SiO₂-covered Si(001) (model #3), Si atom (bonded to 1 H at 1.49 Å and 3 Si at 2.27 to 2.36 Å; bonded to the added H; 2.0 Å into the Si from the interface) at a Si vacancy with added H (charge +1; 3.1 Å into the Si from the interface) in a stack
functional: HSE06 ΔSCF
remark: atoms' shifts narrowly missed their lab check; one small model of the interface; atoms move off their sites; the frozen core made Si's shifts 12% too large in test molecules
ΔEB(Si 2p) referenced to the mean EB inside the Si without the defect: 0.10 eV

4H-silicon carbide (#186), (S_C + C_Si) complex, 4H polytype, charge 0, on the C site with 4 Si at 1.88 to 1.90 Å and the Si site with 4 C at 1.88 to 1.89 Å, atom: Si with 3 C at 1.85 Å and 1 S at 2.14 Å, 2.1 Å from the defect
functional: r2SCAN ΔSCF
remark: such values missed their lab check; the frozen core may make Si's shifts 10 to 20% too large
Si 2p BE shift referenced to the same crystallographic site in the pristine host: 0.46 eV
Si 2p core-level binding energy shift relative to the average over Si sites in the perfect crystal: 0.48 eV
initial-state component of the silicon 2p XPS chemical shift, referenced to the same crystallographic site in the defect-free host: 0.48 eV
core-hole screening component of the silicon 2p XPS chemical shift vs. the same crystallographic site in the defect-free crystal: -0.02 eV

Si₀.₅Ge₀.₅ grown pseudomorphically on Si(001), Si atom (bonded to 1 Si at 2.37 Å and 2 Ge at 2.40 to 2.57 Å; 1.9 Å from the defect's centre; 3.5 Å into the Si0.5Ge0.5 from the interface) at a Ge vacancy (charge -1; spin moment 1 μB; 2.1 Å into the Si0.5Ge0.5 from the interface) in a stack
functional: HSE06 ΔSCF
remark: atoms' shifts narrowly missed their lab check; one small model of the interface; the mean of any spin-split line; the frozen core made Si's shifts 12% too large in test molecules
Si 2p binding energy shift referenced to the average in the interior of defect-free Si₀.₅Ge₀.₅: -0.02 eV

a-HfO₂/a-SiO₂ stack, Si atom (bonded to 3 O at 1.59 to 1.61 Å and 1 F at 1.63 Å; bonded to the added F; 1.3 Å into the amorphous SiO2 from the interface) at an O vacancy with added 2 F (charge 0; 0.5 Å into the amorphous HfO2 from the interface) in a stack
functional: HSE06 ΔSCF
remark: atoms' shifts narrowly missed their lab check; one small model of the interface; includes a wider rearrangement of the stack; the frozen core made Si's shifts 12% too large in test molecules
Si 2p core-level shift (CLS) referenced to the same atom in the defect-free cell: 1.24 eV

SiO₂/4H-SiC(112̄0), Si atom (bonded to 2 O at 1.64 to 1.68 Å, 1 C at 1.94 Å and 1 Si at 2.52 Å; 1.5 Å from the defect's centre; 0.9 Å into the amorphous SiO2 from the interface) at an O vacancy (charge 0; 2.2 Å into the amorphous SiO2 from the interface) in a stack
functional: PBEsol ΔSCF on HSE06 geometries
remark: atoms' shifts narrowly missed their lab check; one small model of the interface; the frozen core made Si's shifts 12% too large in test molecules; includes this model's interface dipole
Si 2p BE shift (reference: mean peak position inside defect-free 4H-SiC): 1.10 eV
initial-state term of the Si 2p XPS chemical shift, measured from the mean peak position within the 4H-SiC of the defect-free model: 0.77 eV
Si 2p binding energy shift due to final-state effects, relative to the average inside the 4H-SiC with the defect absent: 0.33 eV

Al2SiO5 on GaN(0001), added Si atom (bonded to 3 N at 1.70 to 1.71 Å; 1.4 Å into the GaN from the interface at the Ga face (0001) of GaN) at a Ga dangling bond (backed by three N) with Si in place of the Ga (charge +2; 1.4 Å into the GaN from the interface at the Ga face (0001) of GaN) in a stack
functional: HSE06 ΔSCF
remark: atoms' shifts narrowly missed their lab check; one small model of the interface; the frozen core made Si's shifts 12% too large in test molecules; includes this model's interface dipole
Si 2p binding energy shift relative to the average inside the defect-free amorphous Al₂SiO₅: 1.30 eV

Si₄O₅N₂-on-silicon system with (001) substrate orientation, Si atom (bonded to 1 F at 1.58 Å, 2 O at 1.64 to 1.66 Å and 1 N at 1.76 Å; bonded to the added F; 2.4 Å into the amorphous Si4O5N2 from the interface) at an O vacancy with added F (charge -1; 2.1 Å into the amorphous Si4O5N2 from the interface) in a stack
functional: PBEsol ΔSCF on HSE06 geometries
remark: atoms' shifts narrowly missed their lab check; one small model of the interface; the frozen core made Si's shifts 12% too large in test molecules; includes this model's interface dipole
ΔEB(Si 2p) referenced to the mean EB inside the Si without the defect: 3.51 eV
initial-state component of the Si 2p binding-energy shift, referenced to the average peak position inside the pristine silicon: 1.86 eV
final-state contribution to the Si 2p core-level shift relative to the mean line inside defect-free Si: 1.65 eV

C-type yttrium oxide, (V_O + Si_Y) complex, charge -3, on the Y site with 6 O at 2.25 to 2.33 Å, atom: Si with 1 O at 1.77 Å and 4 Y at 2.82 to 2.99 Å, part of the defect
functional: PBEsol ΔSCF on r2SCAN geometries
remark: such values missed their lab check; the frozen core may make Si's shifts 10 to 20% too large
Si 2p BE shift referenced to the silicon-on-yttrium defect with charge +1: -4.62 eV

ZrO2/SiO2 on Si(001), Si atom (bonded to 4 Si at 2.35 Å; 2.7 Å from the defect's centre; 7.1 Å into the Si from the Si/SiO2 interface at the channel's lower face) at interstitial H (charge -1; 7.4 Å into the Si from the Si/SiO2 interface at the channel's lower face) in a stack
functional: PBEsol ΔSCF on HSE06 geometries
remark: atoms' shifts narrowly missed their lab check; one small model of the interface; the frozen core made Si's shifts 12% too large in test molecules
ΔEB(Si 2p) referenced to the mean EB inside the Si without the defect: -0.34 eV
initial-state component of the Si 2p binding-energy shift, referenced to the average peak position inside the pristine silicon: -0.31 eV
final-state contribution to the Si 2p core-level shift relative to the mean line inside defect-free Si: -0.03 eV

HfO₂/SiO₂/Si₀.₇₅Ge₀.₂₅(001) (channel strained to Si), Si atom (bonded to 3 Si at 2.35 to 2.41 Å; 2.2 Å from the defect's centre; 7.3 Å into the Si0.75Ge0.25 from the Si0.75Ge0.25/SiO2 interface at the channel's lower face) at a Si vacancy (charge -1; spin moment 1 μB; 7.3 Å into the Si0.75Ge0.25 from the Si0.75Ge0.25/SiO2 interface at the channel's upper face) in a stack
functional: HSE06 ΔSCF
remark: atoms' shifts narrowly missed their lab check; one small model of the interface; the alloy is an ordered stand-in; the mean of any spin-split line; includes a move of the unpaired electrons, which photoemission may not show; the frozen core made Si's shifts 12% too large in test molecules
Si 2p core-level shift (CLS) referenced to the same atom in the defect-free cell: -0.90 eV

Si₂N₂O-on-silicon system with (001) substrate orientation, Si atom (bonded to 1 O at 1.67 Å and 3 N at 1.69 to 1.71 Å; 1.6 Å from the defect's centre; 1.4 Å into the amorphous Si2N2O from the interface) at an N vacancy (charge +1; 0.7 Å into the amorphous Si2N2O from the interface) in a stack
functional: HSE06 ΔSCF
remark: atoms' shifts narrowly missed their lab check; one small model of the interface; atoms move off their sites; the frozen core made Si's shifts 12% too large in test molecules
Si 2p core-level shift (CLS) referenced to the same atom in the defect-free cell: 0.52 eV

HfO₂-on-silicon system with (001) substrate orientation, Si atom (bonded to 1 O at 1.64 Å and 3 Si at 2.33 to 2.42 Å; bonded to the added O; 0.7 Å into the Si from the interface) at a Si dangling bond (backed by three Si) with added OH (charge 0; 0.5 Å into the amorphous HfO2 from the interface) in a stack
functional: HSE06 ΔSCF
remark: atoms' shifts narrowly missed their lab check; one small model of the interface; the frozen core made Si's shifts 12% too large in test molecules
ΔEB(Si 2p) referenced to the mean EB inside the Si without the defect: 0.58 eV

Si3N4 on Si(111), Si atom (bonded to 4 N at 1.71 to 1.76 Å; 3.2 Å from the defect's centre; 4.7 Å into the amorphous Si3N4 from the interface) at an N vacancy (charge +1; 3.6 Å into the amorphous Si3N4 from the interface) in a stack
functional: HSE06 ΔSCF
remark: atoms' shifts narrowly missed their lab check; one small model of the interface; atoms move off their sites; the frozen core made Si's shifts 12% too large in test molecules; includes this model's interface dipole
ΔEB(Si 2p) referenced to the mean EB inside the Si without the defect: 3.44 eV

(001) silicon with Hf₀.₅Zr₀.₅O₂ over an interlayer of SiO₂, Si atom (bonded to 4 O at 1.60 to 1.70 Å; 2.3 Å from the defect's centre; 2.4 Å into the amorphous SiO2 from the Si/SiO2 interface at the channel's lower face) at interstitial H (charge +1; 2.8 Å into the amorphous SiO2 from the SiO2/Hf0.5Zr0.5O2 interface nearest the channel's lower face) in a stack
functional: r2SCAN ΔSCF on HSE06 geometries
remark: atoms' shifts narrowly missed their lab check; one small model of the interface; the frozen core made Si's shifts 12% too large in test molecules; includes this model's interface dipole
ΔEB(Si 2p) referenced to the mean EB inside the Si without the defect: 3.85 eV

Al₂O₃-on-silicon system with (001) substrate orientation, Si atom (bonded to 1 H at 1.59 Å and 3 Si at 2.33 to 2.35 Å; bonded to the added H; 7.0 Å into the Si from the interface) at interstitial H (charge +1; 7.8 Å into the Si from the interface) in a stack
functional: HSE06 ΔSCF
remark: atoms' shifts narrowly missed their lab check; one small model of the interface; the frozen core made Si's shifts 12% too large in test molecules
Si 2p core-level shift (CLS) referenced to the same atom in the defect-free cell: 1.13 eV

a-ZrO₂/a-SiO₂ stack, Si atom (bonded to 3 O at 1.63 to 1.68 Å and 1 Si at 2.58 Å; 1.4 Å from the defect's centre; 2.0 Å into the amorphous SiO2 from the interface) at an O vacancy (charge 0; 3.1 Å into the amorphous SiO2 from the interface) in a stack
functional: HSE06 ΔSCF
remark: atoms' shifts narrowly missed their lab check; one small model of the interface; the frozen core made Si's shifts 12% too large in test molecules
Si 2p core-level shift (CLS) referenced to the same atom in the defect-free cell: -0.74 eV

GaN capped with SiO₂ on its polar surfaces, Si atom (bonded to 3 O at 1.58 to 1.60 Å and 1 H at 1.60 Å; bonded to the added H; 1.9 Å into the amorphous SiO2 from the interface at the Ga face (0001) of GaN) at an O vacancy with added H (charge +1; 0.9 Å into the amorphous SiO2 from the interface at the Ga face (0001) of GaN) in a stack
functional: HSE06 ΔSCF
remark: atoms' shifts narrowly missed their lab check; one small model of the interface; the frozen core made Si's shifts 12% too large in test molecules
Si 2p binding energy shift relative to the average inside the defect-free amorphous SiO₂: 0.09 eV

SiO₂ (amorphous) on MoS₂ (monolayer), Si atom (bonded to 4 O at 1.58 to 1.76 Å; 2.3 Å from the defect's centre; 2.9 Å into the amorphous SiO2 from the interface) at an O vacancy (charge +2; 2.7 Å into the amorphous SiO2 from the interface) in a stack
functional: r2SCAN ΔSCF on HSE06+D3(BJ) geometries
remark: atoms' shifts narrowly missed their lab check; one small model of the interface; atoms move off their sites; not converged with the cell's size; the frozen core made Si's shifts 12% too large in test molecules
Si 2p binding energy shift relative to the average inside the defect-free amorphous SiO₂: 1.38 eV

amorphous SiO₂ on an amorphous InGaZnO₄ substrate (structural model 2), Si atom (bonded to 3 O at 1.59 Å and 1 F at 1.64 Å; bonded to the added F; 1.7 Å into the amorphous SiO2 from the interface) at an O vacancy with added F (charge +1; 0.5 Å into the amorphous SiO2 from the interface) in a stack
functional: r2SCAN ΔSCF on HSE06 geometries
remark: atoms' shifts narrowly missed their lab check; one small model of the interface; includes a wider rearrangement of the stack; the frozen core made Si's shifts 12% too large in test molecules
Si 2p core-level shift (CLS) referenced to the same atom in the defect-free cell: 1.03 eV

beta-Si3N4 (P63/m), Hf on Si's site next to a vacancy of N, charge +3, on the N site with 3 Si at 1.73 Å, atom: Si with 3 N at 1.67 to 1.70 Å, 2.7 Å from the defect
functional: PBEsol ΔSCF on r2SCAN geometries
remark: such values missed their lab check; the frozen core may make Si's shifts 10 to 20% too large; less sure, as charge may have moved towards the hole
Si 2p core-electron binding energy shift (ΔCEBE) relative to the pristine lattice: 2.09 eV

Si3N4 on the polar faces of Al0.25Ga0.75N, Si atom (bonded to 3 N at 1.77 to 1.86 Å; 0.0 Å from the defect's centre; 5.2 Å into the amorphous Si3N4 from the interface at the N face (000-1) of Al0.25Ga0.75N) at a Si dangling bond (backed by three N) (charge -1; 5.2 Å into the amorphous Si3N4 from the interface at the N face (000-1) of Al0.25Ga0.75N) in a stack
functional: PBEsol ΔSCF on HSE06 geometries
remark: atoms' shifts narrowly missed their lab check; one small model of the interface; the frozen core made Si's shifts 12% too large in test molecules
Si 2p core-level shift (CLS) referenced to the same atom in the defect-free cell: -1.63 eV
initial-state contribution to the Si 2p core-level shift relative to the same atom without the defect: -1.24 eV
ΔEB^final(Si 2p), screening term only, vs. the same atom without the defect: -0.39 eV

hexagonal boron nitride, (Si_B + C_N) complex, at the measured lattice, charge 0, atom: Si with 1 C at 1.64 Å and 2 N at 1.64 Å, part of the defect
functional: PBEsol ΔSCF on r2SCAN geometries
remark: such values missed their lab check; the frozen core may make Si's shifts 10 to 20% too large
Si 2p BE shift referenced to the silicon-on-boron defect with charge +1: -2.23 eV

amorphous Al2O3 on amorphous SiO2, Si atom (bonded to 4 O at 1.58 to 1.65 Å; 3.1 Å from the defect's centre; 6.1 Å into the amorphous SiO2 from the other interface) at an O vacancy (charge +2; 4.8 Å into the amorphous SiO2 from the interface) in a stack
functional: r2SCAN ΔSCF on HSE06 geometries
remark: atoms' shifts narrowly missed their lab check; one small model of the interface; atoms move off their sites; the frozen core made Si's shifts 12% too large in test molecules
Si 2p binding energy shift relative to the average inside the defect-free amorphous SiO₂: 1.05 eV

zinc-blende aluminum arsenide (#216), (Si_Al + Be_Al) complex, charge 0, atom: Si with 4 As at 2.38 to 2.41 Å, part of the defect
functional: HSE06 ΔSCF on r2SCAN geometries
remark: such values missed their lab check; one k-point can split like atoms by about 0.3 eV; the frozen core may make Si's shifts 10 to 20% too large
Si 2p BE shift referenced to the silicon-on-aluminum defect with charge +1: -0.37 eV

c-boron arsenide, (Si_B + Si_As) complex, charge 0, atom: Si with 1 Si at 2.24 Å and 3 As at 2.28 Å, part of the defect
functional: HSE06 ΔSCF on r2SCAN geometries
remark: such values missed their lab check; one k-point can split like atoms by about 0.3 eV; the frozen core may make Si's shifts 10 to 20% too large
Si 2p BE shift referenced to the silicon-on-boron defect with charge +1: -0.99 eV